{"compound": "SrPtGa6", "space_group": "P4/mmm", "method": "r2SCAN meta-GGA", "unscreened intraband plasma energy [eV]": 5.38, "smallest principal Drude plasma energy ħω_p [eV]": 3.65, "energy of the lowest-lying plasmon [eV]": 13.68, "LSPR quality factor −ε′/ε″ (λ = 633 nm)": 0.27, "solar absorptance of an opaque sample [%]": 36, "luminous transmittance of a 10 nm thick film [%]": 25}
{"compound": "Cu3Ni", "space_group": "P4/mmm", "method": "r2SCAN meta-GGA", "unscreened intraband plasma energy [eV]": 6.57, "smallest principal Drude plasma energy ħω_p [eV]": 6.49, "energy of the lowest-lying plasmon [eV]": 10.80, "LSPR quality factor −ε′/ε″ (λ = 633 nm)": 0.69, "solar absorptance of an opaque sample [%]": 29, "luminous transmittance of a 10 nm thick film [%]": 28}
{"compound": "Pd9Zr2La", "space_group": "P4/mmm", "method": "r2SCAN meta-GGA", "unscreened intraband plasma energy [eV]": 3.31, "smallest principal Drude plasma energy ħω_p [eV]": 3.11, "energy of the lowest-lying plasmon [eV]": 9.69, "solar absorptance of an opaque sample [%]": 47, "luminous transmittance of a 10 nm thick film [%]": 10, "width of the energy range where the principal components of Re ε differ in sign [eV]": 0.00}
{"compound": "LaCo2Al10", "space_group": "Cmcm", "method": "r2SCAN meta-GGA", "unscreened intraband plasma energy [eV]": 2.71, "smallest principal Drude plasma energy ħω_p [eV]": 2.59, "energy of the lowest-lying plasmon [eV]": 15.74, "solar absorptance of an opaque sample [%]": 38, "luminous transmittance of a 10 nm thick film [%]": 14, "width of the energy range where the principal components of Re ε differ in sign [eV]": 0.00}
{"compound": "Ti2Pd3Pt", "space_group": "Cmmm", "method": "r2SCAN meta-GGA", "unscreened intraband plasma energy [eV]": 3.52, "smallest principal Drude plasma energy ħω_p [eV]": 2.90, "energy of the lowest-lying plasmon [eV]": 10.09, "solar absorptance of an opaque sample [%]": 42, "luminous transmittance of a 10 nm thick film [%]": 16, "width of the energy range where the principal components of Re ε differ in sign [eV]": 0.00}
{"compound": "Ga2Mg3Ca2", "space_group": "C2/m", "method": "r2SCAN meta-GGA", "unscreened intraband plasma energy [eV]": 4.27, "smallest principal Drude plasma energy ħω_p [eV]": 3.58, "energy of the lowest-lying plasmon [eV]": 11.49, "LSPR quality factor −ε′/ε″ (λ = 633 nm)": 0.79, "solar absorptance of an opaque sample [%]": 31, "luminous transmittance of a 10 nm thick film [%]": 29}
{"compound": "RhLaSi", "space_group": "Pnma", "method": "r2SCAN meta-GGA", "unscreened intraband plasma energy [eV]": 1.55, "smallest principal Drude plasma energy ħω_p [eV]": 1.50, "energy of the lowest-lying plasmon [eV]": 14.77, "solar absorptance of an opaque sample [%]": 48, "luminous transmittance of a 10 nm thick film [%]": 23, "width of the energy range where the principal components of Re ε differ in sign [eV]": 0.00}
{"compound": "Sn2Sc6CO", "space_group": "Fm-3m", "method": "r2SCAN meta-GGA", "unscreened intraband plasma energy [eV]": 2.60, "energy of the lowest-lying plasmon [eV]": 14.67, "solar absorptance of an opaque sample [%]": 54, "luminous transmittance of a 10 nm thick film [%]": 45, "mean imaginary part of the interband dielectric function from 800 to 2500 nm": 17}
{"compound": "InZn4Au3Ca2", "space_group": "P-4m2", "method": "r2SCAN meta-GGA", "unscreened intraband plasma energy [eV]": 5.74, "smallest principal Drude plasma energy ħω_p [eV]": 3.93, "energy of the lowest-lying plasmon [eV]": 10.51, "LSPR quality factor −ε′/ε″ (λ = 633 nm)": 1.3, "solar absorptance of an opaque sample [%]": 24, "luminous transmittance of a 10 nm thick film [%]": 32}
{"compound": "TiNb2Pt", "space_group": "P42/mmc", "method": "r2SCAN meta-GGA", "unscreened intraband plasma energy [eV]": 3.45, "smallest principal Drude plasma energy ħω_p [eV]": 3.09, "energy of the lowest-lying plasmon [eV]": 13.46, "LSPR quality factor −ε′/ε″ (λ = 633 nm)": 0.26, "solar absorptance of an opaque sample [%]": 34, "luminous transmittance of a 10 nm thick film [%]": 13}
{"compound": "Hf2BN", "space_group": "Cmcm", "method": "r2SCAN meta-GGA", "unscreened intraband plasma energy [eV]": 4.30, "smallest principal Drude plasma energy ħω_p [eV]": 3.77, "energy of the lowest-lying plasmon [eV]": 20.21, "LSPR quality factor −ε′/ε″ (λ = 633 nm)": 0.29, "solar absorptance of an opaque sample [%]": 43, "luminous transmittance of a 10 nm thick film [%]": 32}
{"compound": "GaZnPdRh", "space_group": "F-43m", "method": "r2SCAN meta-GGA", "unscreened intraband plasma energy [eV]": 5.93, "energy of the lowest-lying plasmon [eV]": 14.02, "LSPR quality factor −ε′/ε″ (λ = 633 nm)": 0.11, "solar absorptance of an opaque sample [%]": 41, "luminous transmittance of a 10 nm thick film [%]": 32, "mean imaginary part of the interband dielectric function from 800 to 2500 nm": 19}
{"compound": "RuCo3", "space_group": "P6_3/mmc", "method": "r2SCAN meta-GGA", "unscreened intraband plasma energy [eV]": 4.56, "smallest principal Drude plasma energy ħω_p [eV]": 4.44, "LSPR quality factor −ε′/ε″ (λ = 633 nm)": 0.17, "solar absorptance of an opaque sample [%]": 33, "luminous transmittance of a 10 nm thick film [%]": 12, "width of the energy range where the principal components of Re ε differ in sign [eV]": 0.00}
{"compound": "orthorhombic copper diselenide", "method": "r2SCAN meta-GGA", "unscreened intraband plasma energy [eV]": 4.71, "smallest principal Drude plasma energy ħω_p [eV]": 4.24, "energy of the lowest-lying plasmon [eV]": 19.46, "solar absorptance of an opaque sample [%]": 52, "luminous transmittance of a 10 nm thick film [%]": 49, "width of the energy range where the principal components of Re ε differ in sign [eV]": 0.00, "experiment": "CuSe2 (phase not stated): plasma energy = 5.4 eV (approximate, free-carrier part with interband transitions removed, reflectivity Drude-oscillator fit)"}
{"compound": "Au6CuMg", "space_group": "P4/mmm", "method": "r2SCAN meta-GGA", "unscreened intraband plasma energy [eV]": 7.51, "LSPR quality factor −ε′/ε″ (λ = 633 nm)": 3.1, "solar absorptance of an opaque sample [%]": 22, "luminous transmittance of a 10 nm thick film [%]": 54, "width of the energy range where the principal components of Re ε differ in sign [eV]": 0.00, "mean imaginary part of the interband dielectric function from 800 to 2500 nm": 22}
{"compound": "Sr2Pd4Sb3As", "space_group": "P-4m2", "method": "r2SCAN meta-GGA", "unscreened intraband plasma energy [eV]": 4.03, "smallest principal Drude plasma energy ħω_p [eV]": 2.34, "energy of the lowest-lying plasmon [eV]": 13.71, "LSPR quality factor −ε′/ε″ (λ = 633 nm)": 0.91, "solar absorptance of an opaque sample [%]": 38, "luminous transmittance of a 10 nm thick film [%]": 54}
{"compound": "CaYCu4", "space_group": "Imm2", "method": "r2SCAN meta-GGA", "unscreened intraband plasma energy [eV]": 4.44, "smallest principal Drude plasma energy ħω_p [eV]": 3.83, "energy of the lowest-lying plasmon [eV]": 12.13, "LSPR quality factor −ε′/ε″ (λ = 633 nm)": 0.70, "solar absorptance of an opaque sample [%]": 34, "luminous transmittance of a 10 nm thick film [%]": 33}
{"compound": "Mg4AuGe", "space_group": "P4/mmm", "method": "r2SCAN meta-GGA", "unscreened intraband plasma energy [eV]": 5.14, "energy of the lowest-lying plasmon [eV]": 11.21, "LSPR quality factor −ε′/ε″ (λ = 633 nm)": 0.31, "solar absorptance of an opaque sample [%]": 40, "luminous transmittance of a 10 nm thick film [%]": 42, "width of the energy range where the principal components of Re ε differ in sign [eV]": 0.00}
{"compound": "Mo2NbTa", "space_group": "F-43m", "method": "r2SCAN meta-GGA", "unscreened intraband plasma energy [eV]": 8.01, "energy of the lowest-lying plasmon [eV]": 11.31, "LSPR quality factor −ε′/ε″ (λ = 633 nm)": 0.09, "solar absorptance of an opaque sample [%]": 32, "luminous transmittance of a 10 nm thick film [%]": 15, "mean imaginary part of the interband dielectric function from 800 to 2500 nm": 32}
{"compound": "Zn5Cu2Hf4", "space_group": "P2/m", "method": "r2SCAN meta-GGA", "unscreened intraband plasma energy [eV]": 3.29, "smallest principal Drude plasma energy ħω_p [eV]": 2.40, "energy of the lowest-lying plasmon [eV]": 14.78, "LSPR quality factor −ε′/ε″ (λ = 633 nm)": 0.34, "solar absorptance of an opaque sample [%]": 38, "luminous transmittance of a 10 nm thick film [%]": 29}
{"compound": "In5Pd2Mg4", "space_group": "P2/m", "method": "r2SCAN meta-GGA", "unscreened intraband plasma energy [eV]": 5.97, "smallest principal Drude plasma energy ħω_p [eV]": 5.00, "energy of the lowest-lying plasmon [eV]": 10.92, "LSPR quality factor −ε′/ε″ (λ = 633 nm)": 1.5, "solar absorptance of an opaque sample [%]": 18, "luminous transmittance of a 10 nm thick film [%]": 19}
{"compound": "Tl4As", "space_group": "P4/nbm", "method": "r2SCAN+rVV10", "unscreened intraband plasma energy [eV]": 3.70, "smallest principal Drude plasma energy ħω_p [eV]": 3.01, "energy of the lowest-lying plasmon [eV]": 10.61, "LSPR quality factor −ε′/ε″ (λ = 633 nm)": 0.14, "solar absorptance of an opaque sample [%]": 38, "luminous transmittance of a 10 nm thick film [%]": 18}
{"compound": "AlRh4Sc3", "space_group": "R-3m", "method": "r2SCAN meta-GGA", "unscreened intraband plasma energy [eV]": 2.66, "smallest principal Drude plasma energy ħω_p [eV]": 2.61, "energy of the lowest-lying plasmon [eV]": 12.80, "LSPR quality factor −ε′/ε″ (λ = 633 nm)": 0.31, "solar absorptance of an opaque sample [%]": 42, "luminous transmittance of a 10 nm thick film [%]": 40}
{"compound": "PtMg4Y", "space_group": "Pmma", "method": "r2SCAN meta-GGA", "unscreened intraband plasma energy [eV]": 3.84, "smallest principal Drude plasma energy ħω_p [eV]": 2.72, "energy of the lowest-lying plasmon [eV]": 11.17, "LSPR quality factor −ε′/ε″ (λ = 633 nm)": 0.70, "solar absorptance of an opaque sample [%]": 32, "luminous transmittance of a 10 nm thick film [%]": 29}